First-principles data

| Compound | Space group | Functional | Result |
|---|---|---|---|
| C5H5N3O4 | P21/c | r2SCAN+rVV10 | mean Bader charge (C) 0.94 e; mean Bader charge (H) 0.21 e; mean Bader charge (O) -0.86 e; mean Bader charge (N) -0.76 e |
| orthorhombic Bi2Sr3O | Pbam | r2SCAN+rVV10 | mean Bader charge (Sr) 1.42 e; mean Bader charge (Bi) -1.37 e; mean Bader charge (O) -1.52 e |
| triclinic RbRu2P4O14 | P-1 | r2SCAN | mean Bader charge (Rb) 0.90 e; mean Bader charge (Ru) 1.89 e; mean Bader charge (P) 3.88 e; mean Bader charge (O) -1.44 e |
| orthorhombic Bi2Ba5AsO | Cmc2_1 | r2SCAN+rVV10 | mean Bader charge (Ba) 1.30 e; mean Bader charge (Bi) -1.62 e; mean Bader charge (As) -1.81 e; mean Bader charge (O) -1.44 e |
| tetragonal Ag4ICl3 | I-42m | r2SCAN+rVV10 | mean Bader charge (Ag) 0.52 e; mean Bader charge (I) -0.32 e; mean Bader charge (Cl) -0.59 e |
| monoclinic SrH2Cl2 | C2/m | r2SCAN+rVV10 | mean Bader charge (Sr) 1.64 e; mean Bader charge (H) -0.01 e; mean Bader charge (Cl) -0.81 e |
| FeRuRh2 | I4/mmm | r2SCAN | mean Bader charge (Fe) 0.68 e; mean Bader charge (Ru) -0.03 e; mean Bader charge (Rh) -0.32 e |
| MnPtF6 | R-3 | r2SCAN+U | mean Bader charge (Mn) 1.74 e; mean Bader charge (Pt) 2.05 e; mean Bader charge (F) -0.63 e |
| rhombohedral Al3IrMg2 | R-3m | r2SCAN | mean Bader charge (Mg) 1.59 e; mean Bader charge (Ir) -5.40 e; mean Bader charge (Al) 0.74 e |
| triclinic Nb3InLiCl9 | P-1 | r2SCAN | mean Bader charge (Li) 0.91 e; mean Bader charge (In) 0.85 e; mean Bader charge (Nb) 1.39 e; mean Bader charge (Cl) -0.66 e |
| orthorhombic Pt8Ba2P | Amm2 | r2SCAN | mean Bader charge (Ba) 1.34 e; mean Bader charge (Pt) -0.37 e; mean Bader charge (P) 0.25 e |
| orthorhombic La4SiSbN | Cmcm | r2SCAN+rVV10 | mean Bader charge (La) 1.41 e; mean Bader charge (Si) -2.04 e; mean Bader charge (Sb) -1.84 e; mean Bader charge (N) -1.77 e |
| rhombohedral Nb3C2 | R-3c | r2SCAN | mean Bader charge (Nb) 1.27 e; mean Bader charge (C) -1.91 e |
| monoclinic Pd3Ca4 | C2/c | r2SCAN | mean Bader charge (Ca) 1.29 e; mean Bader charge (Pd) -1.72 e |
| monoclinic PaCr2TlO8 | C2/m | r2SCAN | mean Bader charge (Tl) 0.87 e; mean Bader charge (Cr) 2.12 e; mean Bader charge (Pa) 3.05 e; mean Bader charge (O) -1.02 e |
| La2Y3Se4 | Immm | r2SCAN+rVV10 | mean Bader charge (La) 1.10 e; mean Bader charge (Y) 1.43 e; mean Bader charge (Se) -1.63 e |
| triclinic C14H24F4N4Ti | P-1 | r2SCAN+rVV10 | mean Bader charge (N) -1.34 e; mean Bader charge (H) 0.06 e; mean Bader charge (Ti) 2.41 e; mean Bader charge (C) 0.31 e; mean Bader charge (F) -0.71 e |
| tetragonal SnPd12Y3 | P4/mmm | r2SCAN | mean Bader charge (Y) 1.73 e; mean Bader charge (Pd) -0.51 e; mean Bader charge (Sn) 0.88 e |
| NbWSe4 | P-6m2 | r2SCAN+rVV10 | mean Bader charge (Nb) 1.49 e; mean Bader charge (W) 1.20 e; mean Bader charge (Se) -0.67 e |
| triclinic Au13Si2 | P-1 | r2SCAN | mean Bader charge (Au) -0.17 e; mean Bader charge (Si) 1.13 e |
| tetragonal Pd9HfMg2 | P4/mmm | r2SCAN | mean Bader charge (Mg) 1.61 e; mean Bader charge (Hf) 1.86 e; mean Bader charge (Pd) -0.57 e |
| cubic LuB3H12 | Fm-3c | r2SCAN | mean Bader charge (Lu) 2.11 e; mean Bader charge (B) 1.81 e; mean Bader charge (H) -0.63 e |
| SrCoZn11 | C2/m | r2SCAN | mean Bader charge (Sr) 1.30 e; mean Bader charge (Co) -0.23 e; mean Bader charge (Zn) -0.10 e |
| monoclinic HfPuSr2N4 | P2/m | r2SCAN | mean Bader charge (Sr) 1.41 e; mean Bader charge (Pu) 1.98 e; mean Bader charge (Hf) 2.35 e; mean Bader charge (N) -1.79 e |